Calculated properties

Formula, System, Theory, Remark, "d_Si-S (new bond, product state) [Å]"
methylated amorphous SiO₂ with 2.8 Si-CH₃/nm² and 1.4 OH/nm² (model of SiOCH), "reaction OH* + ethanedithiol → C2H5S2* + H2O (ethanedithiol = 1,2-ethanedithiol), 1.45 nm² cell", r2SCAN+rVV10, one patch of a glass that a learned potential made; the slab may have a lower form, 2.10